Computed values

- monoclinic Ac₂MnSbS₆ in P2₁/c: r²SCAN magnetic moment 0.40 μB per atom
- tetragonal LaMg₂SnGe in I4mm: r²SCAN quadrupole coupling size (Ge) 46.9 MHz, highest NQR line (Ge) 7.82 MHz
- tetragonal Ba₂Pd₄AuSb₃ in P4̄m2: r²SCAN colour CIELAB (L*) 72, colour CIELAB (a*) 2, colour CIELAB (b*) 12, colour CIELAB (C*) 13
- cubic AuAlCr₄S₈ in F4̄3m: r²SCAN bulk modulus 97 GPa
- orthorhombic BaAu₆Bi₂ in Immm: r2SCAN+rVV10 reflectance (450 nm) 56 %, reflectance (550 nm) 57 %, reflectance (633 nm) 58 %, reflectance (650 nm) 58 %
- orthorhombic Al₂O₃ in Pna2₁: r2SCAN shifted to the HSE06 gap onset of direct absorption at 1 per μm 7.08 eV, theoretical onset above band gap 0.08 eV, onset of direct absorption at 10 per μm 8.24 eV, direct absorption at 589 nm 0.00 per μm, efficiency of an ideal solar cell 0.5 μm thick by direct absorption 0.0 %
- ZrMn3 in R-3m: r²SCAN volume 16.0 Å³ per atom
- Ca2NiIr3Ga4 in P-4m2: r²SCAN width of hyperbolic range 0.00 eV, mean interband ε2 from 800 to 2500 nm 44
- Sr3CuZn2 in Pnma: r²SCAN nearest neighbours (Cu–Zn) 2.55 Å, nearest neighbours (Sr–Cu) 3.19 Å
- YCo4Al in P-6m2: r²SCAN plasma frequency 4.24 eV, rms Fermi velocity 4.10 ×10⁵ m/s, resistivity times mean free path 13.3 ×10⁻¹⁶ Ω m², lowest plasma frequency 3.80 eV, highest plasma frequency 4.99 eV, resistivity times mean free path along best axis 12.6 ×10⁻¹⁶ Ω m²
- Cs3Na2PuCl9 in P-3m1: r2SCAN+rVV10 magnetisation 0.10 T
- orthorhombic Y₃Al₄ in Immm: r²SCAN interband ε2 (3 eV) 12, interband ε2 (5 eV) 7.7
- tetragonal ordered Pd₃Sn₀.₇₅Ge₀.₂₅ in P4/mmm: r²SCAN volume 15.7 Å³ per atom
- Cd2Fe3O8 in C2: r2SCAN+U electron density of states mass 2.5 m_e, effective density of conduction states at 300 K 1e+20 per cm³, distance to the next conduction band of its spin 0.55 eV, distance to the conduction bottom of the other spin 1.01 eV, hole mass 5.2 m_e, hole density of states mass 5.9 m_e
- (NH4)2C8O4F4 in C2/m: r2SCAN+rVV10 energy above hull 203 meV/atom, cohesive energy 4.81 eV/atom, density 1.98 g/cm³
- orthorhombic ScTiAg in Cmcm: r²SCAN nearest neighbours (Sc–Ag) 2.90 Å, nearest neighbours (Ti–Ti) 2.93 Å
- tetragonal YSc₂AgN in P4/mmm: r²SCAN interband ε2 (0.5 eV) 34, interband ε2 (0.75 eV) 21, interband ε2 (1 eV) 15, interband ε2 (1.25 eV) 15, interband ε2 (1.5 eV) 13, interband ε2 (2 eV) 12
- hexagonal Y₅Ni₃ in P6₃/mcm: r²SCAN interband ε2 (0.5 eV) 83, interband ε2 (0.75 eV) 69, interband ε2 (1 eV) 44, interband ε2 (1.25 eV) 29, interband ε2 (1.5 eV) 21, interband ε2 (2 eV) 19
- monoclinic Cs₂AcNp₂O₇ in P2₁: r2SCAN+U nearest neighbours (Np–O) 1.95 Å, nearest neighbours (Ac–O) 2.60 Å, nearest neighbours (Cs–O) 2.99 Å
- rhombohedral Fe₃CrSn₂(PO₄)₆ in R3, Mössbauer hyperfine parameters of 119Sn: r²SCAN mean isomer shift against CaSnO3 or SnO2 2.38 mm/s
- monoclinic Ca₂GaRhO₆ in P2₁/c: r²SCAN plasma frequency 1.30 eV, rms Fermi velocity 1.47 ×10⁵ m/s, resistivity times mean free path 45.2 ×10⁻¹⁶ Ω m², lowest plasma frequency 1.12 eV, highest plasma frequency 1.53 eV, resistivity times mean free path along best axis 34.3 ×10⁻¹⁶ Ω m²
- IrSiTe in P21/c: r²SCAN electrons per atom (filled shells, Ir 5d) 8.1, band centre from the valence band top (filled shells, Ir 5d) -3.10 eV, electrons per atom (filled shells, Si 3p) 2.6, band centre from the valence band top (filled shells, Si 3p) -3.47 eV, electrons per atom (filled shells, Te 5s) 1.8, band centre from the valence band top (filled shells, Te 5s) -11.75 eV
- InSnSb in R3m, 121Sb Mössbauer spectrum: r2SCAN+rVV10 mean isomer shift against InSb -0.95 mm/s
- tetragonal Cs₃TiCl₇ in P4/mbm: r2SCAN+rVV10 electron mass (in the ab plane) 22 m_e, electron mass (along c) 5.8 m_e